DFT results

ωB97M-V//ωB97X-D3(BJ) run on gas-phase dissociative ionization e⁻ + AlMe2(OtBu) → AlMe2⁺ + OtBu + 2 e⁻ (remark: not checked against measurements) finished: thermochemical threshold at 0 K = 11.15 eV
a collision-limit estimate on CCSD(T)//PBE0-D3(BJ) run on the gas-phase reaction WCl6 → WCl5 + Cl (remark: not checked against measurements; spin-orbit coupling is treated only roughly) finished: upper limit of log10 k∞ (k∞ in s⁻¹) at 200 °C = -3.6, upper limit of log10 k∞ (k∞ in s⁻¹) at 300 °C = 0.1, upper limit of log10 k∞ (k∞ in s⁻¹) at 400 °C = 2.7
HSE06 on r2SCAN geometries run on a-InGaZnO4 (cooling rate 270 K/ps), O atom (bonded to 3 In and 1 Ga at 1.95 to 2.20 Å), defect-free, quenched sample 1 (remark: such values missed their lab check; a learned potential made the glass) finished: ¹⁷O QCC (C_Q) = 0.99 MHz
HSE06 run on O vacancy with added H near the interface of amorphous Al2O3 on β-Ga2O3(-201), 1.1 Å into the amorphous Al2O3 from interface 1 (remark: one site in one model) finished: spin-only total magnetic moment of the supercell, charge state +1 = 0.00 μB, d_min of the H atom (bond to Al, q = +1) = 1.753 Å, net atomic charge on the H atom from IAO population analysis, charge state +1 = -0.25 e
r2SCAN+rVV10 run on tetragonal P42/nmc ZrO2 with N occupying 3.12% of anion sites and compensating V_O on 1.56% of O sites, clamped to the polar phase's (111) plane at 0% biaxial strain, in its own lowest orientation, Zr32O61N2 cell (remark: this method missed its lab check) finished: one third of the trace of the static dielectric tensor at fixed strain = 43.5, static permittivity normal to the film at fixed strain, with its fourfold axis at about 55° to the film's normal = 43.1, smallest eigenvalue of the static ε_r tensor at zero strain change = 19.8, middle principal static relative permittivity at fixed strain = 54.7, highest principal component of the static clamped-strain permittivity = 56.1
scalar-relativistic r2SCAN run on single gas-phase pair of neutral Si and Sn atoms, lowest electronic state found, spin-unrestricted finished: spin-squared expectation value ⟨S²⟩ at 2.2 Å = 2.01
transition-state theory on optB88-vdW//r2SCAN+rVV10 (no better than guessing on published processes) run on bare TiN(100) vs. amorphous HfO2 (6.7 OH nm⁻²), initial uptake of MoO2Cl2 after the inhibitor 3-hexyne (100 Pa; a layer with a one-molecule gap in each cell wherever it stays), precursor at 10 Pa (remark: r2SCAN+rVV10 missed its lab check on sticking probabilities; first steps on ideal surfaces, not a film's selectivity; one patch of a glass that a learned potential made; this approach missed its lab check on selectivity; uptake on TiN(100) is rough) finished: log10 of the uptake rate ratio, TiN(100) versus HfO2, 250 °C = 0.0, log10 of the uptake rate ratio, TiN(100) versus HfO2, 400 °C = 0.0, log10 of the uptake rate ratio, TiN(100) versus HfO2, 550 °C = 0.1
ωB97X-D3(BJ) run on metathesis reaction MoCl5 + Si2H6 → MoHCl4 + SiH3SiH2Cl in the gas phase finished: Δ‡S at 298 K and 1 bar (doublet PES, referenced to separated reactants) = -169.5 J/(mol K), ZPE(TS) − ΣZPE(isolated reactants) for the doublet path = 7.0 kJ mol⁻¹
rev-vdW-DF2 run on AlH2(N(CH3)3) adsorbed on Al-terminated Al3Ta(110) finished: net Bader charge of the adsorbate = -0.30 e, Δφ on adsorption at 1.4 nm² per adsorbate = -1.21 eV, highest unscaled harmonic adsorbate frequency ω_max = 3048 cm⁻¹
ωB97M-V//r2SCAN+rVV10 run on α-cristobalite SiO2(101) surface with a single-silanol density of 4.9 nm⁻², (dimethylamino)trimethylsilane adsorbed, 1.63 nm² cell (remark: not checked against measurements) finished: E_ads of the molecule (negative = bound) = -0.98 eV
scalar-relativistic Hartree-Fock run on single gas-phase pair of neutral Sr and Pt atoms, lowest electronic state found, relative to the separate atoms (remark: not checked against measurements) finished: E_int at R = 0.35 Å = 10051.3 eV, E_int at R = 0.4 Å = 6928.0 eV, E_int at R = 0.45 Å = 4871.8 eV, E_int at R = 0.5 Å = 3451.5 eV, E_int at R = 0.6 Å = 1846.6 eV, E_int at R = 0.7 Å = 1071.2 eV
optB88-vdW//rev-vdW-DF2 run on reaction Ru(EtCp)* → Ru(cyclo[C(CHCH3)CHCHCHCH])* + H* on Ru(0001) (remark: the same calculation in rev-vdW-DF2 missed its lab check) finished: reaction barrier measured from the adsorbed reactant = 0.83 eV
r2SCAN-D4//PBE0-D3(BJ) run on gas-phase reaction NbF4(NEt2) → NbF4 + NEt2 (remark: not checked against measurements) finished: bond dissociation enthalpy, ΔH_298 = 298.4 kJ mol⁻¹
ωB97M-V//ωB97X-D3(BJ) run on dissociative electron attachment to gas-phase TiF4(C2H4) yielding F⁻ and TiF3(C2H4) (remark: not checked against measurements) finished: thermochemical threshold at 0 K = 1.82 eV
r²SCAN run on amorphous In-Ga-Zn oxide (In:Ga:Zn = 2:1:2), In atom (with a share of the trapped electrons; neighbours O at 2.10, 2.14 and 2.14 Å; nearest metal Zn at 2.54 Å; 4.03 Å from the defect) at interstitial H (charge -1; as a hydroxyl; nearest metals Zn at 2.4 Å, In at 2.5 Å, Zn at 2.7 Å, Zn at 2.7 Å and In at 2.9 Å) (remark: not checked against measurements; a learned potential made the glass; metals trap two of the electrons, and in HSE06 such forms are almost never as stable as charge +1; includes a lasting rearrangement of the glass; without the cell's charged background, about 0.2 eV higher per unit of positive charge; with the core hole its sign may differ) finished: In 1s binding energy shift in the initial-state approximation, relative to the In mean in the pristine film = -0.11 eV, defect-induced initial-state shift in the In 1s binding energy of the same atom = -0.04 eV
transition-state theory on rev-vdW-DF2//r2SCAN+rVV10 run on 2×1-reconstructed Ge(100) with both atoms of each dimer terminated by one H apiece, reaction Ge-H* + SiH3Cl → Ge-SiH3* + HCl, 1.28 nm² cell, gas at 10 Pa (remark: this method missed its lab check on sticking probabilities; with estimated vibrations) finished: log10 of the rate constant from the adsorbed state in s⁻¹ at 250 °C = -1.6
HSE06 on r2SCAN geometries run on In2O3 in the amorphous phase, 108 O atoms, defect-free, quenched sample 3 (remark: such values missed their lab check; a learned potential made the glass) finished: mean absolute ¹⁷O NQCC (C_Q) over all O nuclei = 3.28 MHz, average absolute ¹⁷O NQCC (C_Q) across the 40 sites bonded to 3 metal cations = 4.59 MHz, average absolute ¹⁷O NQCC (C_Q) across the 67 sites bonded to 4 metal cations = 2.50 MHz
scalar-relativistic r2SCAN run on single gas-phase pair of neutral Te and Xe atoms, lowest electronic state found, spin-unrestricted finished: spin-squared expectation value ⟨S²⟩ at 1.4 Å = 0.00, spin-squared expectation value ⟨S²⟩ at 1.5 Å = 0.00, spin-squared expectation value ⟨S²⟩ at 1.6 Å = 0.00, spin-squared expectation value ⟨S²⟩ at 1.8 Å = 0.00, spin-squared expectation value ⟨S²⟩ at 2 Å = 0.00, spin-squared expectation value ⟨S²⟩ at 2.2 Å = 0.00
r²SCAN run on hexagonal GaN, H–Al defect pair (H_{i}–Al_{Ga}), charge -1, Cs symmetry, local vibrational mode: the 6th highest of 6, in a phonon gap (remark: its lab check passed, but had no case like this) finished: harmonic frequency ω = 382 cm⁻¹
HISS run on zinc-blende SiGe, interstitial Ge (Ge_{i}), an ordered alloy, net spin 1 μB at charge +1 and 0 μB at charge 0, in a metastable form at charge +1 (remark: one charge is never the lowest (negative U); the same atoms are lower as another defect; one vibration describes it poorly; such values missed their lab check) finished: HR factor, q = +1, starting at the q = 0 geometry = 31, ħω_eff, charge state q = +1, along the +1/0 configuration coordinate = 10 meV, HR factor, q = 0, starting at the q = +1 geometry = 25, ħω_eff, charge state q = 0, along the +1/0 configuration coordinate = 16 meV, emission FWHM at 0 K for electron capture in charge state +1 = 0.13 eV
r²SCAN run on CuAl2 (I4/mcm), He trapped at a vacancy of Al, He next to 9 Al and 4 Cu, including the vacancy's formation, He taken from He gas, removed Al referred to the pure element (remark: not checked against measurements) finished: energy of solution ΔE_sol (ZPE not included) = 2.24 eV, E_sol (with ZPE) = 2.31 eV
LAK on r2SCAN geometries run on amorphous In-Ga mixed oxide with a molar In-to-Ga ratio of 3:1, O atom (bonded to 3 In; 3.70 Å from the defect) at an O vacancy (charge +2; the missing O was bonded to 3 In and 1 Ga; nearest metals In at 2.4 Å, In at 2.4 Å, In at 2.7 Å, Ga at 3.0 Å and Ga at 3.5 Å) (remark: such values missed their lab check; a learned potential made the glass; includes a lasting rearrangement of the glass) finished: ¹⁷O QCC (C_Q) = 3.82 MHz
RPBE run on the coincidence interface of Ir(111) with Ta-terminated WC-type TaN(0001), matched at 16:13 surface cells, rotated by 13.9°, TaN strained by 2.7% and 2.7% (remark: the same calculation in r2SCAN missed its lab check; an idealized interface; its electronic or magnetic state is unsure) finished: work of adhesion, W_ad = 5.28 J/m²
rev-vdW-DF2 run on unmodified copper (100), ordered monolayer of the amine C4H11N (R-NH2 → RNH2*, R = butyl) (remark: not checked against measurements; a small difference, which magnifies errors; at one density or more, not every molecule is bonded to the surface) finished: differential reaction energy per molecule from 3.94 to 4.51 molecules/nm² (negative = favorable) = -0.7 eV, differential reaction energy per molecule from 4.51 to 5.26 molecules/nm² (negative = favorable) = -0.2 eV